Relaxed structures from a DFT study of Cu on Ga's site at the threading edge (a-type) dislocation in GaN (P63mc)

They can include metastable forms and reference structures, such as a clean host or a free molecule. Learned potentials proposed many of the starting structures, and made any amorphous part.

The defect in the dipole's cell (CuGa339N340, net moment 2 μB), relaxed in r2SCAN:
680
Lattice="27.1075 0 -0.0001 1.6682 27.6389 -0.0003 0 0 10.3674" pbc="T T T"
Ga 19.484 0.194 0.001
Ga 22.841 0.232 0
Ga 16.124 0.286 0.001
Ga 26.239 0.379 0
Ga 12.725 0.487 0.001
Ga 2.539 0.554 0
Ga 5.943 0.696 0
Ga 9.318 0.671 0
Ga 7.635 3.457 -0.001
Ga 13.74 17.238 -0.001
Ga 7.608 17.399 -0.001
Ga 10.686 17.373 0
Ga 23.859 19.729 -0.001
Ga 18.445 19.751 0.001
Ga 26.873 19.94 0
Ga 15.429 19.967 0.001
Ga 2.879 20.086 0
Ga 12.316 20.122 0.004
Ga 6.049 20.165 0.002
Ga 21.131 22.328 0.043
Ga 24.72 22.529 0.003
Ga 17.568 22.565 0.004
Ga 7.627 22.917 -0.001
Ga 10.902 22.907 -0.001
Ga 19.439 25.134 0.006
Ga 22.848 25.109 0.006
Ga 16.015 25.346 0.002
Ga 26.28 25.28 0.002
Ga 2.578 25.455 0
Ga 12.633 25.546 0
Ga 5.945 25.593 0
Ga 21.157 19.183 0.124
N 18.025 8.427 1.946
N 21.158 8.381 1.946
N 24.296 8.431 1.945
N 14.93 8.563 1.946
N 27.402 8.573 1.944
N 3.316 8.797 1.935
N 11.912 8.776 1.938
N 6.133 9.192 1.886
N 9.094 9.171 1.889
N 19.624 11.175 1.937
N 22.692 11.174 1.937
N 16.584 11.307 1.939
N 25.737 11.305 1.938
N 1.623 11.536 1.937
N 13.596 11.529 1.938
N 4.558 11.826 1.921
N 10.665 11.814 1.923
N 7.616 11.937 1.917
N 21.156 13.919 1.926
N 18.141 14.032 1.931
N 24.175 14.022 1.929
N 15.173 14.289 1.938
N 27.146 14.282 1.936
N 3.018 14.524 1.933
N 12.198 14.521 1.934
N 6.068 14.653 1.932
N 9.156 14.652 1.932
N 19.67 16.714 1.913
N 22.642 16.699 1.911
N 16.748 17.04 1.937
N 25.565 17.021 1.934
N 1.454 17.245 1.939
N 13.755 17.257 1.94
N 4.513 17.383 1.939
N 7.609 17.421 1.94
N 10.704 17.385 1.939
N 21.161 19.479 1.916
N 18.415 19.778 1.931
N 23.896 19.755 1.928
N 26.891 19.95 1.939
N 15.418 19.978 1.941
N 2.883 20.086 1.944
N 12.331 20.113 1.945
N 6.031 20.165 1.945
N 9.188 20.18 1.944
N 19.484 0.171 1.968
N 22.838 0.203 1.967
N 16.128 0.259 1.968
N 26.236 0.344 1.964
N 2.537 0.519 1.965
N 12.728 0.453 1.968
N 9.319 0.647 1.971
N 5.942 0.672 1.971
N 17.843 2.918 1.962
N 21.155 2.89 1.961
N 24.485 2.947 1.961
N 14.503 3.035 1.964
N 0.75 3.084 1.962
N 11.099 3.234 1.969
N 4.169 3.272 1.967
N 7.636 3.445 1.982
N 19.529 5.625 1.956
N 22.788 5.632 1.955
N 16.266 5.698 1.958
N 26.068 5.716 1.957
N 12.964 5.848 1.963
N 2.286 5.876 1.961
N 5.703 6.149 1.972
N 9.56 6.119 1.974
N 21.134 22.316 2.001
N 17.565 22.54 1.968
N 24.725 22.503 1.967
N 14.19 22.75 1.959
N 28.12 22.697 1.957
N 4.333 22.831 1.956
N 7.614 22.9 1.956
N 10.899 22.877 1.958
N 19.442 25.11 1.976
N 22.846 25.084 1.976
N 26.279 25.247 1.966
N 16.018 25.316 1.968
N 2.576 25.424 1.962
N 12.632 25.515 1.966
N 5.944 25.566 1.963
N 9.284 25.601 1.963
Ga 19.493 2.022 2.592
Ga 16.151 2.109 2.592
Ga 22.829 2.051 2.591
Ga 26.199 2.181 2.592
Ga 12.765 2.298 2.595
Ga 2.495 2.359 2.595
Ga 5.927 2.531 2.598
Ga 9.337 2.507 2.598
Ga 21.159 4.732 2.59
Ga 17.881 4.761 2.591
Ga 24.446 4.788 2.59
Ga 0.661 4.919 2.59
Ga 14.581 4.876 2.591
Ga 4.056 5.11 2.595
Ga 11.206 5.075 2.596
Ga 7.645 5.311 2.635
Ga 16.431 7.537 2.592
Ga 19.577 7.465 2.591
Ga 22.742 7.471 2.591
Ga 25.898 7.553 2.591
Ga 1.899 7.698 2.592
Ga 13.332 7.675 2.593
Ga 4.909 7.909 2.591
Ga 10.319 7.887 2.593
Ga 21.158 10.213 2.59
Ga 18.067 10.261 2.591
Ga 24.252 10.265 2.59
Ga 15.019 10.403 2.591
Ga 27.307 10.412 2.59
Ga 3.193 10.636 2.586
Ga 12.03 10.62 2.587
Ga 6.111 10.98 2.585
Ga 9.112 10.966 2.586
Ga 19.62 12.996 2.587
Ga 22.692 12.995 2.587
Ga 16.586 13.14 2.588
Ga 25.733 13.136 2.587
Ga 1.605 13.379 2.585
Ga 13.611 13.375 2.587
Ga 4.576 13.637 2.588
Ga 10.643 13.628 2.588
Ga 7.612 13.736 2.588
Ga 21.153 15.722 2.581
Ga 24.19 15.838 2.582
Ga 18.122 15.851 2.583
Ga 15.182 16.134 2.586
Ga 27.134 16.125 2.586
Ga 3.021 16.351 2.588
Ga 12.194 16.351 2.589
Ga 6.07 16.472 2.59
Ga 9.148 16.471 2.59
Ga 19.706 18.522 2.567
Ga 22.605 18.502 2.565
Ga 16.847 18.886 2.588
Ga 25.462 18.863 2.586
Ga 1.373 19.079 2.589
Ga 13.834 19.094 2.589
Ga 4.477 19.212 2.588
Ga 10.743 19.218 2.57
Ga 7.612 19.252 2.569
Ga 19.215 21.494 2.578
Ga 23.069 21.462 2.578
Ga 15.803 21.784 2.581
Ga 26.495 21.75 2.58
Ga 2.712 21.91 2.585
Ga 12.503 21.94 2.586
Ga 5.992 21.996 2.586
Ga 9.248 22.017 2.566
Ga 21.14 24.183 2.591
Ga 24.606 24.333 2.589
Ga 17.679 24.375 2.589
Ga 28.025 24.523 2.589
Ga 14.277 24.584 2.589
Ga 4.291 24.665 2.589
Ga 7.62 24.735 2.59
Ga 10.937 24.712 2.591
Ga 22.833 26.946 2.592
Ga 19.46 26.973 2.592
Ga 26.235 27.086 2.592
Ga 16.057 27.161 2.592
Ga 2.537 27.259 2.592
Ga 5.934 27.409 2.592
Ga 9.293 27.448 2.592
Ga 12.656 27.36 2.593
Ga 7.607 8.453 2.716
N 21.159 4.747 4.548
N 17.883 4.776 4.549
N 24.444 4.806 4.548
N 0.655 4.941 4.549
N 16.438 7.532 4.537
N 19.579 7.466 4.539
N 22.74 7.473 4.538
N 25.89 7.551 4.536
N 1.879 7.688 4.53
N 13.35 7.663 4.533
N 4.872 7.883 4.52
N 10.353 7.86 4.523
N 7.605 8.158 4.509
N 18.062 10.249 4.532
N 21.158 10.206 4.532
N 24.257 10.254 4.531
N 15.012 10.384 4.532
N 27.314 10.394 4.53
N 3.202 10.617 4.526
N 12.02 10.599 4.528
N 6.125 10.939 4.503
N 9.097 10.922 4.505
N 19.612 12.98 4.524
N 22.699 12.98 4.524
N 16.569 13.117 4.527
N 25.75 13.115 4.525
N 1.621 13.357 4.528
N 13.595 13.352 4.53
N 4.592 13.616 4.521
N 10.628 13.604 4.522
N 7.612 13.717 4.517
N 21.152 15.698 4.509
N 18.102 15.822 4.515
N 24.209 15.81 4.513
N 15.171 16.111 4.53
N 27.145 16.103 4.529
N 3.032 16.334 4.529
N 12.184 16.333 4.531
N 6.076 16.462 4.529
N 9.145 16.46 4.528
N 22.635 18.446 4.478
N 19.673 18.464 4.481
N 25.453 18.842 4.527
N 16.855 18.863 4.53
N 1.37 19.066 4.536
N 13.838 19.078 4.537
N 4.478 19.207 4.538
N 10.742 19.214 4.527
N 7.617 19.256 4.526
N 2.708 21.922 4.549
N 12.509 21.944 4.549
N 5.989 22.006 4.547
N 9.247 22.016 4.535
N 19.493 2.043 4.556
N 16.15 2.132 4.557
N 22.83 2.075 4.554
N 26.2 2.213 4.553
N 12.761 2.328 4.56
N 2.496 2.392 4.558
N 9.334 2.531 4.569
N 5.929 2.555 4.568
N 14.586 4.894 4.551
N 4.05 5.136 4.559
N 11.209 5.1 4.56
N 7.641 5.323 4.593
N 19.212 21.518 4.566
N 23.071 21.491 4.564
N 15.81 21.791 4.554
N 26.488 21.762 4.553
N 21.139 24.194 4.574
N 17.677 24.406 4.561
N 24.606 24.367 4.559
N 14.276 24.608 4.556
N 28.025 24.554 4.554
N 4.291 24.69 4.553
N 10.935 24.727 4.554
N 7.621 24.752 4.553
N 19.458 26.995 4.563
N 22.833 26.969 4.562
N 26.237 27.12 4.556
N 16.052 27.191 4.559
N 2.54 27.294 4.556
N 5.937 27.437 4.558
N 12.651 27.386 4.56
N 9.292 27.471 4.559
Ga 19.483 0.194 5.185
Ga 22.841 0.232 5.184
Ga 16.123 0.286 5.185
Ga 26.239 0.379 5.184
Ga 12.722 0.483 5.185
Ga 2.54 0.553 5.184
Ga 5.943 0.694 5.184
Ga 9.317 0.669 5.184
Ga 17.842 2.938 5.182
Ga 21.157 2.91 5.182
Ga 24.486 2.973 5.181
Ga 0.75 3.115 5.181
Ga 14.501 3.06 5.182
Ga 4.169 3.306 5.181
Ga 11.097 3.265 5.182
Ga 7.635 3.456 5.183
Ga 19.531 5.634 5.18
Ga 22.787 5.643 5.179
Ga 16.271 5.706 5.178
Ga 26.064 5.728 5.177
Ga 2.279 5.889 5.172
Ga 12.97 5.857 5.173
Ga 9.558 6.143 5.17
Ga 5.705 6.178 5.169
Ga 18.026 8.419 5.181
Ga 21.159 8.377 5.181
Ga 24.296 8.425 5.18
Ga 14.933 8.547 5.182
Ga 27.398 8.56 5.18
Ga 3.307 8.776 5.178
Ga 11.92 8.753 5.18
Ga 6.162 9.137 5.157
Ga 9.061 9.114 5.159
Ga 19.62 11.161 5.182
Ga 22.696 11.161 5.181
Ga 16.573 11.287 5.181
Ga 25.748 11.287 5.18
Ga 1.634 11.514 5.177
Ga 13.585 11.505 5.178
Ga 4.578 11.8 5.174
Ga 10.644 11.785 5.174
Ga 7.615 11.914 5.172
Ga 21.156 13.898 5.18
Ga 18.125 14.007 5.181
Ga 24.191 13.999 5.18
Ga 15.156 14.264 5.178
Ga 27.163 14.26 5.177
Ga 3.035 14.503 5.179
Ga 12.181 14.499 5.18
Ga 6.076 14.641 5.179
Ga 9.148 14.639 5.179
Ga 19.655 16.67 5.178
Ga 22.656 16.656 5.177
Ga 16.738 17.018 5.179
Ga 25.574 17.001 5.178
Ga 1.462 17.227 5.182
Ga 13.748 17.237 5.183
Ga 4.518 17.373 5.183
Ga 7.612 17.423 5.177
Ga 10.7 17.379 5.178
Ga 23.86 19.729 5.183
Ga 18.449 19.751 5.185
Ga 26.872 19.94 5.184
Ga 15.437 19.965 5.185
Ga 2.876 20.085 5.183
Ga 12.336 20.105 5.18
Ga 6.034 20.166 5.18
Ga 9.193 20.179 5.176
Ga 21.13 22.328 5.226
Ga 24.719 22.529 5.187
Ga 17.569 22.564 5.188
Ga 28.114 22.719 5.182
Ga 14.195 22.766 5.183
Ga 4.331 22.85 5.182
Ga 7.619 22.909 5.179
Ga 10.895 22.883 5.178
Ga 19.439 25.134 5.19
Ga 22.848 25.109 5.189
Ga 16.014 25.345 5.186
Ga 26.28 25.28 5.186
Ga 2.577 25.456 5.184
Ga 12.627 25.536 5.184
Ga 5.947 25.589 5.183
Ga 9.284 25.621 5.185
Ga 21.16 19.183 5.308
N 26.236 0.344 7.147
N 2.537 0.519 7.148
N 17.843 2.918 7.146
N 21.155 2.89 7.145
N 24.485 2.947 7.145
N 14.502 3.035 7.148
N 0.75 3.084 7.146
N 19.529 5.625 7.139
N 22.788 5.632 7.139
N 16.266 5.698 7.142
N 26.068 5.716 7.14
N 12.964 5.848 7.146
N 2.286 5.876 7.144
N 18.025 8.427 7.13
N 21.158 8.381 7.13
N 24.296 8.431 7.129
N 14.93 8.563 7.129
N 27.402 8.573 7.127
N 3.316 8.797 7.118
N 11.912 8.776 7.121
N 6.133 9.193 7.069
N 9.094 9.171 7.073
N 19.624 11.175 7.121
N 22.692 11.174 7.121
N 16.584 11.307 7.123
N 25.738 11.305 7.121
N 1.623 11.536 7.12
N 13.595 11.53 7.122
N 4.559 11.827 7.104
N 10.665 11.814 7.106
N 7.616 11.938 7.1
N 21.156 13.919 7.109
N 18.14 14.032 7.114
N 24.175 14.022 7.113
N 15.172 14.289 7.122
N 27.147 14.282 7.12
N 3.019 14.524 7.117
N 12.198 14.523 7.118
N 6.069 14.655 7.114
N 9.156 14.654 7.114
N 19.67 16.714 7.097
N 22.642 16.699 7.095
N 16.747 17.04 7.12
N 25.566 17.021 7.118
N 1.455 17.245 7.122
N 13.754 17.257 7.124
N 4.514 17.383 7.124
N 7.613 17.428 7.118
N 10.703 17.392 7.121
N 21.161 19.478 7.101
N 18.414 19.778 7.115
N 23.896 19.755 7.112
N 26.892 19.95 7.123
N 15.416 19.977 7.126
N 2.885 20.086 7.128
N 12.325 20.11 7.129
N 6.039 20.163 7.131
N 9.189 20.182 7.126
N 14.189 22.749 7.143
N 28.121 22.696 7.141
N 4.334 22.831 7.14
N 7.618 22.894 7.138
N 10.895 22.871 7.135
N 26.279 25.247 7.15
N 2.576 25.424 7.145
N 12.631 25.513 7.147
N 5.945 25.564 7.146
N 9.284 25.6 7.148
N 19.484 0.171 7.151
N 22.838 0.203 7.15
N 16.128 0.258 7.152
N 12.727 0.452 7.151
N 9.319 0.646 7.155
N 5.943 0.671 7.154
N 11.099 3.234 7.153
N 4.169 3.272 7.151
N 7.636 3.445 7.165
N 5.703 6.149 7.156
N 9.56 6.119 7.158
N 21.134 22.316 7.185
N 17.564 22.54 7.152
N 24.725 22.503 7.15
N 19.442 25.11 7.16
N 22.846 25.084 7.16
N 16.017 25.315 7.151
Ga 22.605 18.502 7.749
Ga 19.493 2.022 7.775
Ga 16.151 2.108 7.776
Ga 22.829 2.051 7.775
Ga 26.199 2.181 7.776
Ga 12.764 2.298 7.778
Ga 2.495 2.358 7.778
Ga 5.927 2.531 7.782
Ga 9.337 2.507 7.782
Ga 21.159 4.732 7.774
Ga 17.881 4.761 7.774
Ga 24.446 4.787 7.774
Ga 0.661 4.918 7.774
Ga 14.581 4.876 7.775
Ga 4.056 5.109 7.779
Ga 11.206 5.075 7.78
Ga 7.645 5.311 7.818
Ga 16.431 7.537 7.776
Ga 19.577 7.465 7.775
Ga 22.742 7.471 7.775
Ga 25.898 7.553 7.775
Ga 1.899 7.698 7.775
Ga 13.332 7.675 7.777
Ga 4.909 7.909 7.775
Ga 10.319 7.887 7.777
Ga 21.158 10.213 7.774
Ga 18.067 10.261 7.775
Ga 24.252 10.265 7.774
Ga 15.019 10.404 7.775
Ga 27.307 10.412 7.773
Ga 3.194 10.637 7.769
Ga 12.029 10.62 7.771
Ga 6.111 10.981 7.768
Ga 9.112 10.966 7.77
Ga 19.62 12.996 7.771
Ga 22.692 12.995 7.771
Ga 16.586 13.14 7.772
Ga 25.733 13.136 7.771
Ga 1.605 13.379 7.769
Ga 13.611 13.376 7.77
Ga 4.577 13.638 7.771
Ga 10.643 13.628 7.772
Ga 7.612 13.737 7.771
Ga 21.153 15.722 7.764
Ga 24.19 15.838 7.766
Ga 18.122 15.851 7.766
Ga 15.181 16.135 7.77
Ga 27.135 16.125 7.769
Ga 3.022 16.351 7.773
Ga 12.191 16.353 7.773
Ga 6.074 16.474 7.772
Ga 9.148 16.472 7.771
Ga 19.705 18.522 7.751
Ga 16.845 18.885 7.772
Ga 25.462 18.863 7.77
Ga 1.375 19.079 7.772
Ga 13.829 19.094 7.773
Ga 4.481 19.213 7.773
Ga 10.731 19.224 7.771
Ga 7.621 19.254 7.778
Ga 19.214 21.494 7.762
Ga 23.069 21.462 7.761
Ga 26.496 21.75 7.764
Ga 15.802 21.784 7.765
Ga 2.713 21.91 7.769
Ga 12.502 21.939 7.769
Ga 5.994 21.995 7.771
Ga 9.25 22.015 7.784
Ga 21.14 24.183 7.775
Ga 24.606 24.333 7.773
Ga 17.679 24.375 7.773
Ga 28.026 24.523 7.773
Ga 14.277 24.584 7.773
Ga 4.291 24.665 7.773
Ga 7.62 24.732 7.775
Ga 10.937 24.708 7.775
Ga 22.833 26.946 7.775
Ga 19.46 26.973 7.776
Ga 26.236 27.085 7.775
Ga 16.057 27.16 7.776
Ga 2.537 27.259 7.776
Ga 5.934 27.408 7.776
Ga 9.293 27.448 7.777
Ga 12.656 27.359 7.776
Ga 7.607 8.454 7.9
N 19.493 2.043 9.74
N 16.15 2.133 9.74
N 22.83 2.075 9.738
N 26.2 2.213 9.737
N 12.763 2.331 9.743
N 2.495 2.393 9.742
N 21.16 4.747 9.732
N 17.884 4.776 9.733
N 24.444 4.806 9.731
N 0.655 4.941 9.733
N 14.587 4.895 9.735
N 4.05 5.136 9.742
N 11.21 5.1 9.744
N 16.438 7.532 9.721
N 19.579 7.466 9.722
N 22.74 7.473 9.722
N 25.889 7.551 9.719
N 1.879 7.688 9.714
N 13.35 7.662 9.717
N 4.872 7.882 9.704
N 10.353 7.859 9.707
N 7.605 8.157 9.692
N 18.062 10.25 9.716
N 21.158 10.206 9.716
N 24.257 10.254 9.715
N 15.012 10.384 9.716
N 27.314 10.394 9.714
N 3.2 10.616 9.709
N 12.021 10.597 9.712
N 6.125 10.937 9.686
N 9.097 10.919 9.689
N 19.612 12.981 9.708
N 22.698 12.98 9.707
N 16.568 13.117 9.711
N 25.749 13.115 9.709
N 1.62 13.357 9.712
N 13.594 13.351 9.713
N 4.588 13.61 9.704
N 10.628 13.6 9.705
N 7.61 13.711 9.7
N 21.151 15.698 9.693
N 18.099 15.823 9.699
N 24.209 15.811 9.697
N 15.167 16.113 9.714
N 27.145 16.104 9.712
N 3.031 16.333 9.714
N 12.178 16.331 9.714
N 6.07 16.445 9.711
N 9.142 16.446 9.71
N 22.633 18.446 9.662
N 19.669 18.464 9.665
N 25.453 18.842 9.711
N 16.847 18.863 9.714
N 1.372 19.066 9.72
N 13.822 19.082 9.722
N 4.484 19.207 9.722
N 7.603 19.2 9.724
N 10.741 19.195 9.721
N 19.211 21.517 9.749
N 23.071 21.491 9.748
N 15.808 21.792 9.738
N 26.489 21.762 9.736
N 2.71 21.922 9.733
N 5.998 22.004 9.731
N 12.508 21.952 9.732
N 9.272 22.094 9.733
N 17.678 24.406 9.744
N 24.606 24.367 9.743
N 14.278 24.611 9.74
N 28.025 24.554 9.737
N 4.292 24.689 9.737
N 7.617 24.764 9.736
N 10.949 24.751 9.736
N 19.459 26.995 9.746
N 22.833 26.969 9.746
N 26.238 27.12 9.74
N 16.054 27.193 9.743
N 2.54 27.293 9.739
N 5.935 27.44 9.742
N 12.656 27.395 9.743
N 9.292 27.476 9.743
N 9.334 2.533 9.752
N 5.928 2.557 9.752
N 7.641 5.323 9.777
N 21.139 24.194 9.757
Ga 6.162 9.135 10.341
Ga 9.061 9.113 10.343
Cu 9.159 20.222 10.326
Ga 17.843 2.939 10.366
Ga 21.157 2.91 10.365
Ga 24.486 2.973 10.365
Ga 0.75 3.115 10.365
Ga 14.502 3.061 10.365
Ga 4.169 3.306 10.364
Ga 11.098 3.266 10.365
Ga 19.531 5.635 10.363
Ga 22.787 5.643 10.363
Ga 16.271 5.706 10.362
Ga 26.064 5.728 10.36
Ga 2.279 5.888 10.355
Ga 12.971 5.857 10.357
Ga 9.558 6.142 10.354
Ga 5.705 6.178 10.353
Ga 18.026 8.42 10.365
Ga 21.159 8.377 10.364
Ga 24.296 8.425 10.364
Ga 14.933 8.547 10.365
Ga 27.398 8.56 10.364
Ga 3.307 8.775 10.362
Ga 11.92 8.752 10.364
Ga 19.62 11.161 10.365
Ga 22.696 11.161 10.365
Ga 16.573 11.287 10.365
Ga 25.748 11.287 10.364
Ga 1.633 11.514 10.361
Ga 13.584 11.505 10.362
Ga 4.576 11.796 10.357
Ga 10.645 11.783 10.358
Ga 7.615 11.91 10.356
Ga 21.155 13.898 10.363
Ga 18.124 14.008 10.364
Ga 24.19 13.999 10.364
Ga 15.154 14.265 10.362
Ga 27.163 14.26 10.361
Ga 3.035 14.502 10.362
Ga 12.179 14.498 10.363
Ga 6.072 14.631 10.362
Ga 9.147 14.63 10.362
Ga 19.653 16.67 10.362
Ga 22.655 16.657 10.361
Ga 16.735 17.018 10.363
Ga 25.574 17.001 10.362
Ga 1.462 17.227 10.366
Ga 4.521 17.37 10.365
Ga 28.116 22.719 10.366
Ga 4.336 22.848 10.365
Ga 14.194 22.769 10.366
Ga 9.286 25.624 10.365
